First-principles data

[HISS] wurtzite GaN (No. 186), Li dopant on a Ga site (Li_{Ga}), total spin moment of 1 μB in the -1 charge state and 0 μB in the -2 charge state (remark: this method missed its lab check): transition level above valence band (-1/-2) = 1.59 eV, transition level below conduction band (-1/-2) = 2.46 eV